First-principles data

cubic Co2MnTa in #225 by r2SCAN, from the Fermi surface => mean plasma frequency 4.14 eV
tetragonal Al2WTi in #139 by r2SCAN, from the Fermi surface => mean plasma frequency 4.67 eV
trigonal Zr16N17 in #164 by r2SCAN, from the Fermi surface => mean plasma frequency 4.60 eV
orthorhombic CoWSi in #62 by r2SCAN, from the Fermi surface => mean plasma frequency 2.08 eV
C15 Al2Sr by r2SCAN, from the Fermi surface => mean plasma frequency 5.39 eV
orthorhombic AlGa2Co in #63 by r2SCAN, from the Fermi surface => mean plasma frequency 3.58 eV
monoclinic Ta3TiLiN5 in #5 by r2SCAN, from the Fermi surface => mean plasma frequency 0.88 eV
tetragonal Al3IrTa2 in #123 by r2SCAN, from the Fermi surface => mean plasma frequency 4.40 eV
orthorhombic Ni4Hf3Si4 in #71 by r2SCAN, from the Fermi surface => mean plasma frequency 1.92 eV
B2 CoZr in #221 by r2SCAN, from the Fermi surface => mean plasma frequency 5.11 eV
cubic CuNi4Hf in #216 by r2SCAN, from the Fermi surface => mean plasma frequency 3.94 eV
tetragonal Al9Ac2 in #139 by r2SCAN, from the Fermi surface => mean plasma frequency 3.68 eV
tetragonal Ru2LaSi2 in #139 by r2SCAN, from the Fermi surface => mean plasma frequency 4.19 eV
cubic Be2Mo in #227 by r2SCAN, from the Fermi surface => mean plasma frequency 3.35 eV
Fe3CoAl4 in P4/mmm by r2SCAN, from the Fermi surface => mean plasma frequency 2.74 eV
cubic Ni5Nb in #216 by r2SCAN, from the Fermi surface => mean plasma frequency 3.12 eV
B2 CoSi by r2SCAN, from the Fermi surface => mean plasma frequency 4.88 eV